Crystal  Space group  System  Functional  Remark  Result
Al2NP  #31  -  r²SCAN  -  lattice constant a 3.428 Å; b-axis lattice constant 6.178 Å; c 5.537 Å
ZrS2Br2  -  neutral S vacancy (site 2 of 2) in a sheet, 30-atom cell  HSE06  -  out-of-plane distance between the outermost atoms 3.973 Å; largest atomic shift in the host crystal 0.941 Å
ilmenite cadmium metastannate  -  germanium dopant on an oxygen site, 1/24 substitution  HSE06  -  energy of substitution 6.40 eV
inverse trirutile WV2O6  -  (001) facet, 8.6 Å thick  BEEF-vdW  doubtful: it includes the strain energy of another functional's geometry  surface energy γ 1.12 J/m2